Calculated properties

Crystal; Symmetry; Theory; Result
C₆PSr₂; P-6m2, #187; r²SCAN+rVV10, from the optical spectrum; plasma frequency of the conduction electrons 3.77 eV
AuCu3-type Bi₃La; -; DFT-PBEsol; ΔHf -0.61 eV/atom